Cd<sub>2</sub>Si [Fm-3m] by HSE -> volume 22 Å3/atom
Ta2WSnS8 [Cm], at 4 GPa by rev-vdW-DF2 -> volume 18 Å3/atom